DFT results

trigonal In4Bi (space group P-3m1) by MACE-MPA-0 (machine-learned potential) -> formation energy 0.02 eV atom⁻¹
Zr2MoSi2 (space group C2/m) by MACE-MPA-0 (machine-learned potential) -> Hill-averaged shear modulus GH 75.51 GPa, Young's modulus (Voigt–Reuss–Hill average) 197.1 GPa, Hill-averaged Poisson ratio 0.305, aggregate compressional wave velocity VP 6.530 km/s, isotropic aggregate VS 3.460 km/s, θD from elastic constants 442.5 K